trigonal AlGaBAs3 in P3m1, No. 156, at 5 GPa | r²SCAN+D3(BJ) | computed direct band gap 0.722 eV
triclinic TiTeSe2S2 in P-1, No. 2, +2.4% biaxial strain in the (100) plane | HSE03 | computed direct band gap 0.552 eV
tetragonal CrMgO2 in P4/mmm, No. 123 | SOGGA (remark: not the ground state) | heat of formation -1.90 eV/atom
Ca2CdP2 in P3m1 | PET-OMat-S (machine-learned potential) | elastic stiffness constant C44 35.63 GPa | νH 0.262 | polycrystalline longitudinal elastic wave velocity vl 4.914 km/s | transverse sound velocity vt of the polycrystalline aggregate 2.792 km/s | Debye temperature ΘD from the average sound velocity 318.2 K
rhombohedral Si3C in R3m, No. 160 | r2SCAN meta-GGA (remark: doubtful: the k-mesh, or the interpolation on it, may be too coarse) | mean atomic volume 14.7 A^3/atom
cubic GaCuZnIr in F-43m, No. 216 | DFT (PBEsol) (remark: without LO-TO splitting) | highest phonon wavenumber at q = 0 (without LO–TO splitting) 205 cm-1
orthorhombic ordered Ga0.25Sc0.25In0.5N in Cmmm, No. 65 | HSE06 hybrid DFT | mean atomic volume 11.5 A^3/atom
cubic ZrAg3NaSe4 in P-43m, No. 215, -1% biaxial strain in the (111) plane | optB88-vdW | computed energy band gap 1.07 eV